Computed values

the free ion's multiplets run on EuTiO3(OH) (C2/m) finished: theoretical free-ion effective moment per f ion at 300 K = 3.1 Bohr magnetons